When an N atom (bonded to N) of intact adsorbed N2 on clean NiSi(010) slab (Miller indices referred to the Pnma cell with b shortest) (coverage 0.89 × 10¹⁴ cm⁻²) is calculated with r2SCAN+rVV10 (remark: the thin slab distorts; the surface is metastable, as it has a lower form), the bond distance R(N–N) is 1.10 Å and the vertical distance above the highest heavy atom of the adsorbate-free surface is 3.1 Å.